SrPbTi2O6 in Fm-3m, #225
functional: RPBE
remark: doubtful: the cell and its end members may not have kept one structure
energy relative to the composition-weighted average of SrTiO3 and PbTiO3 in their Pm-3m forms: -0.788 meV per atom